* Pca2₁ ZrO₂ with 6.25% Ge on the cation sites, (001)-oriented film at -3% biaxial strain, single Zr₃₀Ge₂O₆₄ special quasirandom structure: r²SCAN+rVV10 mean Born effective charge of Ge 4.49 e, mean Born effective charge of Zr 5.36 e, mean Born effective charge of O -2.65 e